Simulation summary

compound & symmetry & case & method & remark & result \\
\hline
CaF$_2$ & Pnma, orthorhombic & Li$_\text{Ca}$ defect & r2SCAN with HSE06 band edges & - & N$_{unpaired}$ (q = +1) 0.00; N$_{unpaired}$ (q = 0) 1; N$_{unpaired}$ (q = -1) 0.00 \\
ZrTiO4 & P2/c & interstitial Zr & r2SCAN with HSE06 band edges & further charges may be stable & N$_{unpaired}$ (q = +4) 0.00; N$_{unpaired}$ (q = +2) 0.00; N$_{unpaired}$ (q = +1) 1; N$_{unpaired}$ (q = 0) 0.00 \\